Computed values

According to DD-PBE0 on HSE06 geometries, the Na_i–Ga_Si center in α-quartz SiO2 [P3_221, trigonal] (charge +1, spin 1/2, about C1 symmetry, nucleus: Si with 4 O at 1.60 to 1.62 Å, 3.68 Å from the atom with the most spin) (remark: HSE06, which gave the structure, may spread the hole too far; the isotropic part lacks core polarization) has a Si-29 contact hyperfine constant of 2.01 MHz and a b(²⁹Si) (A∥ = a + 2b) of -0.26 MHz.
At the HSE06 level, Zn on Si's site next to interstitial Ni in diamond cubic Si [Fd-3m] (charge -1, spin 1/2, about Cs symmetry, nucleus: Si with 4 Si at 2.33 to 2.36 Å, 4.52 Å from the atom with the most spin, mean of 2 alike) (remark: the isotropic part lacks core polarization) shows a Si-29 contact hyperfine constant of -27.9 MHz and a b(²⁹Si) (A∥ = a + 2b) of -3.61 MHz.
At the PBEsol on HSE06 geometries level, a pair made of a C-site vacancy and substitutional vanadium on the Si site in 4H-SiC (4H polytype, charge 0, spin 1/2, on the hexagonal site of C and the hexagonal site of Si, about Cs symmetry, nucleus: Si with 3 C at 1.86 to 1.90 Å, 2.79 Å from the atom with the most spin, mean of 2 alike) (remark: the isotropic part lacks core polarization) shows a Si-29 contact hyperfine constant of -23.1 MHz and a b(²⁹Si) (A∥ = a + 2b) of -6.33 MHz.
At the HSE06 level, Al on Si's site in ZrSiO4 [I41/amd] (charge 0, spin 1/2, about Cs symmetry, nucleus: Si with 4 O at 1.62 to 1.63 Å, 3.55 Å from the atom with the most spin, mean of 2 alike) (remark: a lower, rearranged state exists; the isotropic part lacks core polarization) shows a Si-29 contact hyperfine constant of 1.08 MHz and a b(²⁹Si) (A∥ = a + 2b) of -0.32 MHz.